crystal  space group  case  method  remark  result
hydroxylated monoclinic HfO2(-111), with 2.3 terminal OH and 2.3 bridging OH per nm²  -  band of the antisymmetric deformation of CH3 bonded to C (4 modes per cell) at the reacting site after the step O-H* + AlEt3 → O-AlEt2* + C2H6, 1.3 nm² cell  rev-vdW-DF2  not checked against measurements; the product may have lower forms  infrared intensity (per cell, field normal to the surface) 5.0 km/mol
AlH(CH₃)₂* → Al(CH₃)₂* + H* on Cl-precovered Al/Co-terminated CoAl(110) (6.6 Cl/nm²)  -  supercell area of 0.91 nm²  RPBE//rev-vdW-DF2  it binds differently on the clean surface  energy of the transition state less that on the clean surface, both relative to the gas 1.13 eV
hexagonal lanthanum sesquioxide  -  cobalt substitutional on lanthanum, spin-polarized, total moment 3 μB at charge state -1 and 2 μB at charge state -2, not the lowest-energy structure but a metastable one at charge state -2  HISS  it has rearranged away from the named sites; the carrier changes its orbital on the way; a real capture probably passes through an excited state; one vibration describes it poorly; from an extrapolated curve; such barriers missed their lab check, and real ones can be far lower  classical capture barrier from the configuration-coordinate curves (electron capture at charge -1) 0.09 eV; Marcus capture barrier (electron capture at charge -1) 0.06 eV
α-cristobalite SiO2(101) with 4.9 single silanols per nm²  -  reaction O-WCl4* + BEt3 → O-WEtCl3* + BEt2Cl (ligand swap with a co-reactant; following O-H* + WCl5 → O-WCl4* + HCl; the grafted W is bonded to one O and one OH of the surface), 1.63 nm² cell  HSE06-D3(BJ)//r2SCAN+rVV10  not checked against measurements; the reference surface relaxed to a lower form  activation barrier (from the adsorbed state) 1.04 eV; transition-state energy (relative to the separated reactants) 0.38 eV; reverse barrier (from the adsorbed products) 0.71 eV; overall barrier (largest rise from any state to a later one, desorption included) 1.04 eV
non-crystalline In-Zn oxide of metal composition In:Zn = 1:1  -  Zn atom (bonded to 3 O and 1 H; to 4 O without the defect; 1.66 Å from the defect) at an O vacancy with one H 2.2 Å away (charge -1; as H on metal; the missing O was bonded to 2 In and 1 Zn; the metals nearest to the vacant site are Zn at 1.7 Å, In at 1.7 Å, In at 1.9 Å, Zn at 3.1 Å and Zn at 3.5 Å)  r²SCAN  such values missed their lab check; a learned potential made the glass; it may ionize in a larger cell; metals trap two of the electrons, and in HSE06 such forms are almost never as stable as charge +1  quadrupole coupling C_Q of ⁶⁷Zn 29.4 MHz; field-gradient asymmetry η 0.31
tungsten hemicarbide (W₂C)  P3̄1m  manganese diffusion via vacancies, substitutional on the W site, paired with V_W  r²SCAN  not checked against measurements  solute-vacancy binding energy (positive if they attract) 0.05 eV
perovskite SrTiO₃:Ba,Zr (4 Ba_Sr + 4 Zr_Ti per 8 f.u.)  -  single stress-free SQS cell, P1, axes apc ≤ bpc ≤ cpc  PBEsol on r2SCAN+rVV10 geometries  this method missed its lab check  optical permittivity along a 5.30; optical permittivity along b 5.27; optical permittivity along c 5.23
amorphous Si3N4 with 4.3 F and 4.3 NH per nm²  -  etch step H(g) → H (on the site's neighbour N), with the surface's Si-N parted (the first reaction of H• near the Si-N back bond of (*N)2SiF2; once the site has reacted with 1 HF), near the site: one N that starts bonded to Si at 1.72, Si at 1.74 and Si at 1.77 Å, 1.16 nm² cell  transition-state theory on RPBE//r2SCAN+rVV10  r2SCAN+rVV10 missed its lab check on barriers; another bond may react more easily; its edge-sharing tetrahedra may be unusually reactive; one patch of a glass that a learned potential made; one site of one small amorphous model; semilocal DFT tends to lower or remove radicals' barriers; the surface is metastable, as it has a lower form  log10 of the rate of crossing the barrier in s⁻¹ (from the gas at 1 Torr, per free site, 25 °C) -4.8; log10 of the rate of crossing the barrier in s⁻¹ (from the gas at 1 Torr, per free site, 250 °C) -0.7; log10 of the rate of crossing the barrier in s⁻¹ (from the gas at 1 Torr, per free site, 600 °C) 1.5
amorphous Ga2O3  -  O atom (bonded to 3 Ga; 3.51 Å from the defect) at an O vacancy with one H 2.1 Å away (charge -1; as H on metal; the missing O was bonded to 3 Ga; the metals nearest to the vacant site are Ga at 1.4 Å, Ga at 1.6 Å, Ga at 2.2 Å, Ga at 3.2 Å and Ga at 3.6 Å)  LAK on r2SCAN geometries  such values missed their lab check; a learned potential made the glass; metals trap two of the electrons  quadrupole coupling C_Q of ¹⁷O 4.48 MHz
rhodium monosilicide (RhSi)  Pnma  free-standing 1.28 nm thick (001) film, 16-atomic-layer slab, Si-terminated on both sides, unrelaxed spacing of 0.93 Å to the subsurface Rh layer  PBEsol + non-self-consistent spin-orbit coupling on rescaled r2SCAN geometries  -  density of states at the Fermi level 0.433 states/(eV atom)
ferroelectric LiNbO3  R3c  vanadium (V, which isn't a vacancy) on Nb's site  r²SCAN  -  unpaired electrons (charge +4) 0.0; unpaired electrons (charge +3) 1; unpaired electrons (charge +2) 0.0; unpaired electrons (charge 0) 0.0; unpaired electrons (charge -1) 1; unpaired electrons (charge -2) 2
amorphous In-Ga-Zn oxide (In:Ga:Zn = 1:3:6)  -  O atom (neighbours Zn at 2.04 Å (which has 4 O), Ga at 2.07 Å (5 O), In at 2.17 Å (5 O), In at 2.24 Å (6 O)), defect-free, quenched sample 6, 1 eV broadening, energy scale calibrated to ZnO's measured peak  r2SCAN with a full core hole  not checked against measurements; a learned potential made the glass  peak cross-section of the O K-edge absorption (1st of 3 peaks) 0.95 Mb; peak cross-section of the O K-edge absorption (2nd of 3 peaks) 1.09 Mb; peak cross-section of the O K-edge absorption (3rd of 3 peaks) 0.38 Mb
Mo(NH₃)Br₃* rearrangement to Mo(HBr)(NH₂)Br₂* over Mo/N-terminated β-Mo₂N(001)  -  -  harmonic transition-state theory on RPBE//rev-vdW-DF2  the barrier may be too low, as DFT didn't follow the whole path; the barrier may be far too high, as the path may not begin at the reactant's lowest pose  log10 of the forward rate constant in s⁻¹ (200 °C) -7.5; log10 of the forward rate constant in s⁻¹ (300 °C) -3.9; log10 of the forward rate constant in s⁻¹ (400 °C) -1.3; log10 of the backward rate constant in s⁻¹ (300 °C) 6.7
non-crystalline Ga-Zn oxide of metal composition Ga:Zn = 2:1  -  O atom (neighbours Ga at 1.82 Å (which has 4 O), Ga at 1.86 Å (4 O), Zn at 1.96 Å (4 O); 3.9 Å from the defect) at an O vacancy with one H 2.3 Å away (charge -1; as H on metal; the missing O was bonded to 2 Ga and 1 Zn; the metals nearest to the vacant site are Zn at 1.2 Å, Ga at 1.7 Å, Ga at 2.5 Å, Ga at 3.0 Å and Ga at 3.1 Å)  r2SCAN ΔSCF  not checked against measurements; a learned potential made the glass; metals trap two of the electrons; without the cell's charged background, about 0.2 eV higher per unit of positive charge  core-level O 1s binding-energy shift (relative to its element's mean in the defect-free film) -0.40 eV
germanium (Ge)  -  substitutional aluminum complexed with substitutional sulfur, at the measured lattice, charge 0, spin 1/2, about C3v symmetry, nucleus: Ge with 3 Ge at 2.45 to 2.46 Å and 1 S at 2.51 Å, with the most spin, mean of 3 alike  PBEsol on HSE06 geometries  the cell is far too small for this state; sensitive to the k-mesh; the isotropic part lacks core polarization  isotropic ⁷³Ge hyperfine coupling a -35.3 MHz; axial ⁷³Ge hyperfine coupling b (A∥ = a + 2b) -3.84 MHz
isolated Sb adatom on the bare ZrN(100) surface  -  -  rev-vdW-DF2  the same calculation in r2SCAN+rVV10 missed its lab check on barriers; the program warned about an electronic state  hopping diffusion barrier in the easiest direction 0.952 eV
non-crystalline In-Zn oxide of metal composition In:Zn = 1:3  -  Zn atom (bonded to 3 O and 1 H; to 5 O without the defect; 1.74 Å from the defect) at an O vacancy with one H 3.5 Å away (charge -1; as H on metal; the missing O was bonded to 1 In and 3 Zn; the metals nearest to the vacant site are Zn at 1.5 Å, Zn at 2.0 Å, Zn at 2.1 Å, In at 2.1 Å and In at 3.5 Å)  r²SCAN  not checked against measurements; a learned potential made the glass; it may ionize in a larger cell; metals trap two of the electrons, and in HSE06 such forms are almost never as stable as charge +1; without the cell's charged background, about 0.2 eV higher per unit of positive charge; with the core hole its sign may differ  initial-state Zn 1s binding-energy shift (relative to its element's mean in the defect-free film) 0.67 eV; initial-state Zn 1s binding-energy shift (relative to the same atom without the defect) 0.47 eV
amorphous Hf₂Si₂O₅N₂ with one added Rh atom  -  charge state +2, EF at midgap, averaged over the lowest-energy site of each cell  r2SCAN+rVV10 on r2SCAN geometries  not checked against measurements; a learned potential made the glass  solution energy (against bulk Rh) 2.74 eV; solution energy (against a free Rh atom) -3.05 eV
amorphous multicomponent oxide with In, Ga and Zn cations in a mole ratio of 10:1:1  -  Zn atom (bonded to 5 O; to 4 O without the defect; 3.84 Å from the defect) at interstitial H (charge -1; as a hydroxyl; nearest metals In at 2.5 Å, In at 2.6 Å, In at 2.7 Å, In at 2.7 Å and In at 3.0 Å)  LAK on r2SCAN geometries  such values missed their lab check; a learned potential made the glass; it may ionize in a larger cell; metals trap two of the electrons, and in HSE06 such forms are almost never as stable as charge +1; includes a lasting rearrangement of the glass  quadrupole coupling C_Q of ⁶⁷Zn -9.6 MHz
the product complex of the gas-phase ligand exchange WH3F3 + AlH3 → WH4F2 + AlH2F  -  singlet  ωB97X-D3(BJ)  -  Al-F distance (bond that the reaction forms) 1.65 Å; Al-F Mayer bond order (bond that the reaction forms) 1.09
Sn_i in Si-rich a-SiN:H with 13 at.% H  -  charge state +4, averaged over the lowest-energy site in each cell  r²SCAN  the glass is a bond-switching model; charge or spin leaves the guest in some cells  net spin moment 0.0 μB
Si–O bond-breaking reaction in aqueous H₂F₃⁻ etching of strained SiO₂, modeled at Si(OH)₂-O in the ring cluster Si(OH)₂O(SiH₂O)₂  -  1 M etchant, 3 more waters treated explicitly, associative channel  ωB97M-V/SMD//B3LYP-D4  this method missed its lab check; the change with temperature is unreliable  Gibbs energy barrier at 80 °C (largest rise from the reactants or any minimum reached first) 64.4 kJ/mol; log10 of the Eyring rate per bond in s⁻¹ (80 °C, 1 mol/L of etchant) 3.3
non-crystalline Ga-Zn oxide of metal composition Ga:Zn = 1:1  -  Zn atom (bonded to 4 O; 2.42 Å from the defect) at an O vacancy with one H 2.2 Å away (charge -1; as H on metal; the missing O was bonded to 1 Ga and 3 Zn; the metals nearest to the vacant site are Ga at 1.5 Å, Zn at 1.7 Å, Zn at 1.8 Å, Zn at 2.0 Å and Ga at 3.3 Å)  r²SCAN  such values missed their lab check; a learned potential made the glass; metals trap two of the electrons  quadrupole coupling C_Q of ⁶⁷Zn 20.2 MHz; field-gradient asymmetry η 0.71
F/Mo(100) (single adatom)  -  -  GGA-PBEsol  not checked against measurements  adsorption energy from the free atom (negative if bound) -5.781 eV